Calculated properties

PBE gives Zr4Co4Sb3P (P-43m) a reciprocal of the direction-averaged inverse hole effective mass of 1.652 m_0, a shear modulus (VRH average) of 77.47 GPa, a VRH Young's modulus of 196.3 GPa, an elastic stiffness coefficient c11 of 269.9 GPa and an elastic stiffness coefficient c12 of 75.97 GPa. PBEsol predicts that TaVMoO8 (Cm) (-2% [001] uniaxial strain) has a reciprocal of the direction-averaged inverse hole effective mass of 2.288 m_0, an energy relative to the unstrained structure of 2.355 meV atom⁻¹ and a uniaxial stress (tension positive) of -3.018 GPa. PBE predicts that ordered Ga0.2Sc0.8N (R-3m) has a reciprocal of the direction-averaged inverse hole effective mass of 0.638 m_0, a shear modulus (VRH average) of 120.1 GPa, a VRH Young's modulus of 300.0 GPa, an elastic stiffness coefficient c11 of 396.6 GPa and an elastic stiffness coefficient c12 of 116.8 GPa. PBE gives SrTiO3 (Amm2) (same cell size and shape as BaTiO3) a reciprocal of the direction-averaged inverse hole effective mass of 1.373 m_0. PBEsol predicts that CdZrO3 (R3c) (biaxial ε∥ = -0.5%, (10-10) plane) has a reciprocal of the direction-averaged inverse hole effective mass of 2.336 m_0, an energy relative to the unstrained structure of 0.559 meV atom⁻¹ and a ⟨σ∥⟩ (tension positive) of -1.188 GPa. LDA gives ordered W0.75Mo0.25Se2 (Imm2) (biaxial ε∥ = +0.5%, (001) plane) a reciprocal of the direction-averaged inverse hole effective mass of 0.854 m_0. LDA gives PbSnF2Br2 (P4mm) (same cell size and shape as PbSnF2Cl2) a reciprocal of the direction-averaged inverse hole effective mass of 1.435 m_0. PBEsol predicts that Al3As2Sb (P3m1) has a reciprocal of the direction-averaged inverse hole effective mass of 0.224 m_0, a shear modulus (VRH average) of 34.81 GPa, a VRH Young's modulus of 88.45 GPa, an elastic stiffness coefficient c11 of 116.4 GPa and an elastic stiffness coefficient c12 of 40.15 GPa. PBE gives Ge2HfN4 (Pm) (remark: doubtful) a reciprocal of the direction-averaged inverse hole effective mass of 1.363 m_0. PBE predicts that ordered Cd0.5Zn0.5Te (P3m1) ((0001) biaxial strain, ε∥ = +1%, ε⊥ = 0) has a reciprocal of the direction-averaged inverse hole effective mass of 0.173 m_0, an energy relative to the unstrained structure of 1.570 meV atom⁻¹ and a ⟨σ∥⟩ (tension positive) of 0.855 GPa. GLLB-SC gives orthorhombic perovskite BaTiO3 (biaxial ε∥ = -0.75%, (010) plane) (remark: doubtful) a reciprocal of the direction-averaged inverse hole effective mass of 1.485 m_0. r2SCAN+rVV10 gives brannerite-type CdV2O6 (C2/m) (+1% biaxial strain in the (010) plane) a reciprocal of the direction-averaged inverse hole effective mass of 1.160 m_0. LDA gives Mg2GeSiN4 (Pc) (-2% uniaxial strain along [100]) a reciprocal of the direction-averaged inverse hole effective mass of 1.465 m_0, an energy relative to the unstrained structure of 3.573 meV atom⁻¹ and a uniaxial stress (tension positive) of -4.995 GPa. LDA predicts that MgSn2ZnO4 (Imm2) (at 3 GPa) (remark: doubtful) has a reciprocal of the direction-averaged inverse hole effective mass of 0.334 m_0. r2SCAN+D3(BJ) predicts that Hf3ZrSe8 (C2/m) (-2% biaxial strain in the (100) plane) has a reciprocal of the direction-averaged inverse hole effective mass of 0.258 m_0, an energy relative to the unstrained structure of 9.867 meV atom⁻¹ and a ⟨σ∥⟩ (tension positive) of -3.171 GPa. GLLB-SC predicts that Ge2N2O (Imm2) (-1.5% uniaxial strain along [010]) has a reciprocal of the direction-averaged inverse hole effective mass of 1.587 m_0. PBEsol gives LiAuS2 (Pnnm) a reciprocal of the direction-averaged inverse hole effective mass of 1.029 m_0, a shear modulus (VRH average) of 10.58 GPa, a VRH Young's modulus of 29.36 GPa, a ν_VRH of 0.387 and a polycrystalline P-wave velocity of 3.121 km s⁻¹. PBE gives HfSiC2 (P63mc) a reciprocal of the direction-averaged inverse hole effective mass of 1.347 m_0. r2SCAN+D3(BJ) gives Bi2Sb2SeTe5 (Cm) (remark: doubtful: the gap is so narrow that the bands may be inverted) a reciprocal of the direction-averaged inverse hole effective mass of 0.055 m_0. r2SCAN+D3(BJ) predicts that ZrSnSSe3 (P3m1) (biaxial ε∥ = +2.4%, (0001) plane) has a reciprocal of the direction-averaged inverse hole effective mass of 0.650 m_0, an energy relative to the unstrained structure of 12.29 meV atom⁻¹ and a ⟨σ∥⟩ (tension positive) of 3.165 GPa. GLLB-SC gives elpasolite Cs2NaInCl6 ((001) biaxial strain, ε∥ = +1.6%, ε⊥ = 0) (remark: doubtful) a reciprocal of the direction-averaged inverse hole effective mass of 2.056 m_0. r2SCAN predicts that C5Si (P3m1) (biaxial ε∥ = -1.5%, (0001) plane) has a reciprocal of the direction-averaged inverse hole effective mass of 0.508 m_0, an energy relative to the unstrained structure of 8.762 meV atom⁻¹ and a ⟨σ∥⟩ (tension positive) of -12.96 GPa. AM05 predicts that Ba2LaNbO6 (C2/m) (biaxial ε∥ = -0.75%, (010) plane) (remark: doubtful) has a reciprocal of the direction-averaged inverse hole effective mass of 1.599 m_0. LDA predicts that MgCd4Zn3O8 (Pm) (+2.4% [001] uniaxial strain) has a reciprocal of the direction-averaged inverse hole effective mass of 0.249 m_0, an energy relative to the unstrained structure of 1.819 meV atom⁻¹ and a uniaxial stress (tension positive) of 1.883 GPa. LDA (VWN) gives HgMg3S2Se2 (Cmm2) (remark: doubtful) a reciprocal of the direction-averaged inverse hole effective mass of 0.392 m_0. PBEsol predicts that GaAlO3 (R3c) (+0.8% [0001] uniaxial strain) has a reciprocal of the direction-averaged inverse hole effective mass of 1.462 m_0, an energy relative to the unstrained structure of 0.554 meV atom⁻¹ and a uniaxial stress (tension positive) of 2.724 GPa. Experimentally, ZnGeP2 (I-42d) has a hole mass of 0.5 m_e (chalcopyrite). RPBE predicts that chalcopyrite ZnGeP2 (I-42d) has a reciprocal of the direction-averaged inverse hole effective mass of 0.201 m_0. rev-vdW-DF2 predicts that ordered Mo0.75W0.25Te2 (Imm2) (remark: doubtful) has a reciprocal of the direction-averaged inverse hole effective mass of 1.526 m_0. WC gives LiBeAs (P4/nmm) (-2% [100] uniaxial strain) a reciprocal of the direction-averaged inverse hole effective mass of 0.278 m_0, an energy relative to the unstrained structure of 3.202 meV atom⁻¹ and a uniaxial stress (tension positive) of -3.683 GPa. PW91 gives MgSnS2 (P4mm) a reciprocal of the direction-averaged inverse hole effective mass of 0.738 m_0. mBJ predicts that wurtzite HgS has a reciprocal of the direction-averaged inverse hole effective mass of 0.259 m_0. PBEsol gives a nanosheet of ordered MoS1.5Se0.5 (both in-plane lattice constants changed by +2%) a reciprocal of the direction-averaged inverse hole effective mass of 2.558 m_0, an energy relative to the unstrained structure of 11.03 meV atom⁻¹ and an average in-plane stress (tensile positive) of 3.073 N/m.